Computed values

## adsorbate-free MgO(100), one impact of a neutral 15 eV Ar atom, incident along the normal, on a line that passes 1.09 Å from O at the top and 1.11 Å from Mg at the top, slab at 0 K
r²SCAN molecular dynamics results
remark: the total energy wasn't well conserved; one trajectory, not a mean
kinetic energy of the atoms that stay (at the run's end, after 238 fs): 4.62 eV
gain in potential energy (at the run's end, after 238 fs): 4.28 eV
energy carried off by the damping that stands for the surrounding solid (at the run's end, after 238 fs): 2.59 eV

## adsorbate-free TiN(100), one impact of a neutral 5 eV Cl atom, at normal incidence, lateral offsets 1.08 Å from N at the top and 1.12 Å from Ti 0.2 Å down from the top, surface at 0 K
r²SCAN molecular dynamics results
remark: an atom too slow to escape was removed all the same; one trajectory, not a mean
kinetic energy of the atoms that stay (at the run's end, after 249 fs): 2.28 eV
gain in potential energy (at the run's end, after 249 fs): 2.21 eV
energy carried off by the damping that stands for the surrounding solid (at the run's end, after 249 fs): 1.67 eV

## adsorbate-free monoclinic ZrO2(-111), one impact of a neutral 25 eV Ar atom, 0 K slab, normal-incidence trajectory whose line lies 0.79 Å from O 1.2 Å under the top and 1.61 Å from Zr 1.2 Å under the top
r²SCAN molecular dynamics results
remark: one trajectory, not a mean
kinetic energy of the atoms that stay (at the run's end, after 291 fs): 7.57 eV
gain in potential energy (at the run's end, after 291 fs): 9.14 eV
energy carried off by the damping that stands for the surrounding solid (at the run's end, after 291 fs): 6.08 eV

## (101) face of α-cristobalite SiO2, hydroxylated with 4.9 single silanols per nm², then loaded with 2.5 HCl per nm², one impact of a neutral 25 eV Ar atom, incident along the normal, aimed at a point 0.1 Å from the highest Si atom, on a line that passes 1.16 Å from H 0.5 Å above the top and 0.81 Å from O 0.1 Å below the top, slab at 0 K
r²SCAN molecular dynamics results
remark: the total energy wasn't well conserved; one trajectory, not a mean
kinetic energy of the atoms that stay (at the run's end, after 536 fs): 2.54 eV
gain in potential energy (at the run's end, after 536 fs): 3.28 eV
energy carried off by the damping that stands for the surrounding solid (at the run's end, after 536 fs): 18.30 eV

## Si(100)-(2×1) with Br-saturated dimers (1 Br on each dimer Si), one impact of a neutral 50 eV Ar atom, polar angle 0°, aim 0.1 Å from highest Si, trajectory clearing Br at 2.1 Å above the top by 0.77 Å and Si at the top by 0.10 Å, T_slab = 0 K
r²SCAN molecular dynamics results
remark: one trajectory, not a mean
kinetic energy of the atoms that stay (at the run's end, after 531 fs): 7.35 eV
gain in potential energy (at the run's end, after 531 fs): 21.19 eV
energy carried off by the damping that stands for the surrounding solid (at the run's end, after 531 fs): 14.30 eV

## restructured a-Si3N4 with NH2 and NH, one impact of a neutral 50 eV Ar atom, normal-incidence trajectory, lateral offset 1.32 Å from N (3.1 Å below top) and 1.86 Å from N (2.8 Å below top), T = 0 K
r²SCAN molecular dynamics results
remark: the slab is thin for this impact; one trajectory, not a mean; a learned potential made the glass
kinetic energy of the atoms that stay (at the run's end, after 294 fs): 8.41 eV
gain in potential energy (at the run's end, after 294 fs): 19.72 eV
energy carried off by the damping that stands for the surrounding solid (at the run's end, after 294 fs): 20.33 eV

## bare Mo(110) surface, one impact of a neutral 5 eV F atom, incidence along the surface normal, lateral distance 0.87 Å to an Mo atom at the top and 0.84 Å to an Mo atom 2.1 Å below the top, slab temperature 0 K
r²SCAN molecular dynamics results
remark: one trajectory, not a mean
kinetic energy of the atoms that stay (at the run's end, after 623 fs): 2.83 eV
gain in potential energy (at the run's end, after 623 fs): -2.44 eV
energy carried off by the damping that stands for the surrounding solid (at the run's end, after 623 fs): 4.56 eV

## isolated h-BN monolayer, one impact of a neutral 15 eV Ar atom, incident along the normal, on a line that passes 0.71 Å from B at the top and 0.73 Å from N at the top, slab at 0 K
r²SCAN molecular dynamics results
remark: one trajectory, not a mean
kinetic energy of the atoms that stay (at the run's end, after 182 fs): 7.04 eV
gain in potential energy (at the run's end, after 182 fs): 6.11 eV
energy carried off by the damping that stands for the surrounding solid (at the run's end, after 182 fs): 0.71 eV

## bare W(100) surface, one impact of a neutral 25 eV He atom, 0° incidence along the surface normal, b = 1.16 Å and b = 1.63 Å for two top-layer W atoms, T_s = 0 K
r²SCAN molecular dynamics results
remark: one trajectory, not a mean
kinetic energy of the atoms that stay (at the run's end, after 400 fs): 7.06 eV
gain in potential energy (at the run's end, after 400 fs): 13.99 eV
energy carried off by the damping that stands for the surrounding solid (at the run's end, after 400 fs): 4.08 eV